DFT results

Compound & Symmetry & Method & Result \\
\hline
YGeS3 & P21/c & r²SCAN & valence-band hole effective mass at an angle of 26° to the reciprocal axis a* 0.66 m_e; m$_h$* at 6° from [10$\bar{1}$] 0.88 m_e; m$_h$* (∥ b) 3.7 m_e \\
NaLaS2 & R-3m & r2SCAN+rVV10 & hole eff. mass (ab plane) 2.2 m_e; hole effective mass along the c axis 1.2 m_e \\
Ca2SnIrO6 & P21/c & r²SCAN & m$_h$* (∥ b) 3.4 m_e; effective mass of holes at 14° to the ab-plane normal 5.4 m_e; hole mass 14° off the a-axis 11 m_e \\
TlCu7S4 & P4/n & r²SCAN & hole eff. mass (ab plane) 15 m_e; hole effective mass along the c axis 0.41 m_e \\